DFT results

- GaMg3Ba4 in P4/mmm: r2SCAN meta-GGA ε1 at 633 nm -3.2, Im(ε) at 633 nm 13
- SnZnNb6 in Cmmm: r2SCAN meta-GGA ε1 at 633 nm -0.30, Im(ε) at 633 nm 32